wurtzite AlN [P63mc], Sc on Al's site next to a vacancy of N, charge +2, spin 1/2, about Cs symmetry, nucleus: Sc with 3 N at 2.01 to 2.06 Å, part of the defect and with the most spin / r2SCAN on HSE06 geometries (remark: transition-metal guests' couplings missed their lab check) / isotropic ⁴⁵Sc hyperfine coupling a 209 MHz / axial ⁴⁵Sc hyperfine coupling b (A∥ = a + 2b) 24.9 MHz
wurtzite gallium mononitride, Sc_Ga-Fe_Ga complex, charge +1, spin 2, about C1 symmetry, nucleus: Sc with 4 N at 2.04 to 2.13 Å, part of the defect, 3.2 Å from the atom with the most spin / DD-PBE0 on HSE06 geometries (remark: transition-metal guests' couplings missed their lab check) / isotropic ⁴⁵Sc hyperfine coupling a 3.02 MHz / axial ⁴⁵Sc hyperfine coupling b (A∥ = a + 2b) 0.69 MHz